Calculated properties

Measurements on AlCuTe2 (I-42d) find a refractive index of 3.3 (chalcopyrite). r²SCAN and r²SCAN+rVV10 gives chalcopyrite AlCuTe2 a refractive indices for light polarised (across c) of 2.937 and a refractive indices for light polarised (along c) of 2.924.
r2SCAN predicts that Tb3SiBr3 (I4_132) has a resistivity rise at 300 K of 0.35 % per K, a resistivity at 77 K of 17 μΩ cm, a resistivity of 8nm wire along best of three axes at 300 K of 130 μΩ cm, a current weighted mean free path at 300 K of 6.0 nm, a Drude lifetime at 300 K of 15 fs and an electronic thermal conductivity by Wiedemann Franz at 300 K of 8.3 W/(m K).
r2SCAN predicts that Ba2As2O5 (P21/c) has a formation energy of -2.2 eV/atom.
r²SCAN with spin–orbit coupling predicts that holes in SmMgIn (P-62m) (remark: The undoped crystal's own electrons and holes change the coefficient by 10 μV/K or more up to 10²⁰ per cm³ at 300 K, up to 10²¹ at 600 K and up to 10²¹ at 900 K, and the second set's often at heavier doping and lower temperature too. Those values, of which some even have their sign reversed, hang on the overlap, and on giving electrons and holes the same relaxation time. r2SCAN can close a real gap. In the DFT code and without spin-orbit coupling, HSE06 gives these bands no gap) has a Seebeck coefficient at 300 K (doping 1e+18 per cm³) of -15 μV/K, a Seebeck coefficient at 300 K (doping 1e+19 per cm³) of -16 μV/K, a Seebeck coefficient at 300 K (doping 1e+20 per cm³) of -16 μV/K and a Seebeck coefficient at 300 K (doping 1e+21 per cm³) of 23 μV/K.
HSE06 gives the S(2p3/2) photoemission peak of Mo3WS8 (P-6m2) a binding energy from the valence band top of 161.54 eV.
r2SCAN gives Ti3Ca2O8 (C2/m) (T = 300 K) a lattice thermal conductivity within one 100 nm grain (a) of 2.1 W/(m K), a lattice thermal conductivity within one 100 nm grain (b) of 2.6 W/(m K) and a lattice thermal conductivity within one 100 nm grain (c) of 2.9 W/(m K).
r²SCAN+U gives VGaMgO4 (Imma) a net magnetic moment of 0.0 μB/atom.
r2SCAN gives PtPdS2 (Pmmm) a rms displacement along one axis at 0 K (Pd) of 0.036 Å, a rms displacement along one axis at 0 K (Pt) of 0.031 Å and a rms displacement along one axis at 0 K (S) of 0.043 Å.